Simulation summary

| Formula | Symmetry | Case | Theory | Remark | Defect formation energy [eV] |
|---|---|---|---|---|---|
| ordered Y3Sc0.5Al0.5N4 | R-3m, rhombohedral | neutral scandium on the yttrium site (site 3 of 3), supercell size: 48 atoms, reference: pure elements | DFT (LDA) | doubtful: it includes the strain energy of another functional's geometry | -0.12 |
| Ca2RhPd3Ge4 | P-4m2, tetragonal | neutral vacancy on the palladium sublattice (4-fold site), supercell size: 40 atoms, reference: pure elements | DFT-PBEsol | - | 1.87 |
| MgGeNb2O8 | Cm, monoclinic | neutral interstitial magnesium, supercell size: 36 atoms, reference: pure elements | mBEEF | doubtful: it includes the strain energy of another functional's geometry | 0.08 |
| NbPd4 | I4/m | neutral Nb vacancy, 40-atom cell, Nb-rich | DFT-r2SCAN | - | 3.13 |
| YVN2 | P63/mmc, hexagonal | neutral yttrium on the vanadium site, supercell size: 32 atoms, reference: pure elements | MS1 | - | 0.41 |
| Mo8Ru | I4/mmm | neutral Mo vacancy (next to 6 Mo and 2 Ru), 27-atom cell, Ru-rich | PET-OMat-S (machine-learned potential) | - | 2.05 |
| Ag5InF8 | I-4, tetragonal | neutral oxygen in an interstitial position, supercell size: 28 atoms, reference: pure elements | SevenNet-0 (machine-learned potential) | - | 1.53 |
| Ga5AlAs2Sb4 | Pm, monoclinic | neutral vacancy on the gallium sublattice (site 1 of 5), supercell size: 24 atoms, reference: pure elements | r2SCAN+D3(BJ) | doubtful | 2.38 |